First-principles data

| Compound | Symmetry | experimental value | Functional | Result |
|---|---|---|---|---|
| NaOH | P21/m, no. 11 | NaOH (orthorhombic, Cmcm): refractive index = 1.457 (at 589 nm, least principal value) | r²SCAN+rVV10 shifted to the HSE06 gap | n(0) 1.49; high-frequency dielectric constant ε∞ 2.23; index of refraction at 589 nm 1.51; optical anisotropy Δn in the long-wavelength limit 0.033; optical anisotropy Δn (589 nm) 0.033; constringence 50 |
| Mn2TiS6 | P-3m1 | - | r²SCAN+rVV10 shifted to the HSE06 gap | n(0) 3.87; high-frequency dielectric constant ε∞ 15.0; index of refraction at 589 nm 4.56; optical anisotropy Δn in the long-wavelength limit 0.823; optical anisotropy Δn (589 nm) 1.560; photon energy at which the direct absorption coefficient reaches 1 μm⁻¹ 0.99 eV |
| Cd2(C4O4)(OH)2 | Pbca, no. 61 | - | r²SCAN+rVV10 shifted to the HSE06 gap | n(0) 1.86; high-frequency dielectric constant ε∞ 3.45; index of refraction at 589 nm 1.91; optical anisotropy Δn in the long-wavelength limit 0.240; optical anisotropy Δn (589 nm) 0.275; constringence 21 |
| C10H10N4 | P-1 | - | r²SCAN+rVV10 shifted to the HSE06 gap | n(0) 1.83; high-frequency dielectric constant ε∞ 3.34; index of refraction at 589 nm 1.89; optical anisotropy Δn in the long-wavelength limit 0.577; optical anisotropy Δn (589 nm) 0.674; constringence 17 |
| TiHfBa2N4 | P4mm, no. 99 | - | r²SCAN shifted to the HSE06 gap | n(0) 2.57; high-frequency dielectric constant ε∞ 6.58; index of refraction at 589 nm 2.80; optical anisotropy Δn in the long-wavelength limit 0.069; optical anisotropy Δn (589 nm) 0.000; photon energy at which the direct absorption coefficient reaches 1 μm⁻¹ 1.98 eV |
| HgTlLiF4 | P21/m, no. 11 | - | r²SCAN+rVV10 shifted to the HSE06 gap | n(0) 1.79; high-frequency dielectric constant ε∞ 3.20; index of refraction at 589 nm 1.83; optical anisotropy Δn in the long-wavelength limit 0.048; optical anisotropy Δn (589 nm) 0.059; constringence 24 |
| HgTl2I2F2 | C2/m, no. 12 | - | r²SCAN+rVV10 shifted to the HSE06 gap | n(0) 2.27; high-frequency dielectric constant ε∞ 5.17; index of refraction at 589 nm 2.42; optical anisotropy Δn in the long-wavelength limit 0.214; optical anisotropy Δn (589 nm) 0.285; photon energy at which the direct absorption coefficient reaches 1 μm⁻¹ 2.93 eV |
| TiAg2O3 | C2/c, no. 15 | - | r²SCAN shifted to the HSE06 gap | n(0) 2.38; high-frequency dielectric constant ε∞ 5.65; index of refraction at 589 nm 2.51; optical anisotropy Δn in the long-wavelength limit 0.064; optical anisotropy Δn (589 nm) 0.095; photon energy at which the direct absorption coefficient reaches 1 μm⁻¹ 3.10 eV |
| Y5Si3N9 | Cmce | - | r²SCAN shifted to the HSE06 gap | n(0) 2.42; high-frequency dielectric constant ε∞ 5.83; index of refraction at 589 nm 2.52; optical anisotropy Δn in the long-wavelength limit 0.065; optical anisotropy Δn (589 nm) 0.079; constringence 18 |
| AgSr2F6 | P-1, no. 2 | - | r²SCAN shifted to the HSE06 gap | n(0) 1.56; high-frequency dielectric constant ε∞ 2.44; index of refraction at 589 nm 1.59; optical anisotropy Δn in the long-wavelength limit 0.148; optical anisotropy Δn (589 nm) 0.177; constringence 26 |
| IrSrRbCl6 | P312, no. 149 | - | r²SCAN+rVV10 shifted to the HSE06 gap | n(0) 1.72; high-frequency dielectric constant ε∞ 2.96; index of refraction at 589 nm 1.75; optical anisotropy Δn in the long-wavelength limit 0.012; optical anisotropy Δn (589 nm) 0.013; constringence 33 |
| LiTaO2 | P63/mmc | - | r²SCAN shifted to the HSE06 gap | n(0) 2.64; high-frequency dielectric constant ε∞ 6.96; index of refraction at 589 nm 2.86; optical anisotropy Δn in the long-wavelength limit 0.821; optical anisotropy Δn (589 nm) 1.071; photon energy at which the direct absorption coefficient reaches 1 μm⁻¹ 2.71 eV |
| dugganite-type Pb3Mn3TeO14P2 | - | - | r²SCAN+U shifted to the HSE06 gap | n(0) 1.89; high-frequency dielectric constant ε∞ 3.57; index of refraction at 589 nm 1.93; optical anisotropy Δn in the long-wavelength limit 0.004; optical anisotropy Δn (589 nm) 0.005; constringence 32 |
| PdBr2 | C2/c, no. 15 | - | r²SCAN+rVV10 shifted to the HSE06 gap | n(0) 2.40; high-frequency dielectric constant ε∞ 5.76; index of refraction at 589 nm 2.71; optical anisotropy Δn in the long-wavelength limit 0.618; optical anisotropy Δn (589 nm) 0.899; photon energy at which the direct absorption coefficient reaches 1 μm⁻¹ 2.40 eV |
| B-type Sc2O3 | C2/m, no. 12 | Sc2O3 (Ia-3): electronic permittivity = 4 (from n squared); Sc2O3 (phase not stated): refractive index = 1.994 (at 589 nm, only one index listed) | r²SCAN shifted to the HSE06 gap | n(0) 2.05; high-frequency dielectric constant ε∞ 4.22; index of refraction at 589 nm 2.09; optical anisotropy Δn in the long-wavelength limit 0.049; optical anisotropy Δn (589 nm) 0.053; constringence 39 |
| CmSbO4 | P21/c, no. 14 | - | r²SCAN shifted to the HSE06 gap | n(0) 2.02; high-frequency dielectric constant ε∞ 4.07; index of refraction at 589 nm 2.06; optical anisotropy Δn in the long-wavelength limit 0.046; optical anisotropy Δn (589 nm) 0.048; constringence 33 |
| ZnK2GeBr6 | R3, no. 146 | - | r²SCAN+rVV10 shifted to the HSE06 gap | n(0) 1.85; high-frequency dielectric constant ε∞ 3.44; index of refraction at 589 nm 1.92; optical anisotropy Δn in the long-wavelength limit 0.075; optical anisotropy Δn (589 nm) 0.079; constringence 17 |
| C32H30Cu2N6O6 | P-1, no. 2 | - | r²SCAN+rVV10 shifted to the HSE06 gap | n(0) 1.74; high-frequency dielectric constant ε∞ 3.03; index of refraction at 589 nm 1.78; optical anisotropy Δn in the long-wavelength limit 0.357; optical anisotropy Δn (589 nm) 0.393; constringence 27 |
| C18H22Br4Hg2S2 | P-1, no. 2 | - | r²SCAN+rVV10 shifted to the HSE06 gap | n(0) 1.88; high-frequency dielectric constant ε∞ 3.55; index of refraction at 589 nm 1.94; optical anisotropy Δn in the long-wavelength limit 0.220; optical anisotropy Δn (589 nm) 0.247; constringence 20 |
| Hf2YF11 | Ibam, no. 72 | - | r²SCAN shifted to the HSE06 gap | n(0) 1.50; high-frequency dielectric constant ε∞ 2.24; index of refraction at 589 nm 1.51; optical anisotropy Δn in the long-wavelength limit 0.019; optical anisotropy Δn (589 nm) 0.020; constringence 92 |
| Fe5Te6O18Cl2 | P1, no. 1 | - | r²SCAN+U+rVV10 shifted to the HSE06 gap | n(0) 2.33; high-frequency dielectric constant ε∞ 5.43; index of refraction at 589 nm 2.40; optical anisotropy Δn in the long-wavelength limit 0.245; optical anisotropy Δn (589 nm) 0.177; photon energy at which the direct absorption coefficient reaches 1 μm⁻¹ 1.25 eV |
| RbGe2VCl8 | P-1, no. 2 | - | r²SCAN+U+rVV10 shifted to the HSE06 gap | n(0) 1.95; high-frequency dielectric constant ε∞ 3.79; index of refraction at 589 nm 2.03; optical anisotropy Δn in the long-wavelength limit 0.097; optical anisotropy Δn (589 nm) 0.165; photon energy at which the direct absorption coefficient reaches 1 μm⁻¹ 2.60 eV |
| NpInPbCl6 | P-31c, no. 163 | - | r²SCAN+rVV10 shifted to the HSE06 gap | n(0) 1.86; high-frequency dielectric constant ε∞ 3.45; index of refraction at 589 nm 1.90; optical anisotropy Δn in the long-wavelength limit 0.068; optical anisotropy Δn (589 nm) 0.076; constringence 26 |
| Fr2SeCl4 | I4/mmm, no. 139 | - | r²SCAN+rVV10 shifted to the HSE06 gap | n(0) 1.81; high-frequency dielectric constant ε∞ 3.28; index of refraction at 589 nm 1.87; optical anisotropy Δn in the long-wavelength limit 0.305; optical anisotropy Δn (589 nm) 0.358; constringence 20 |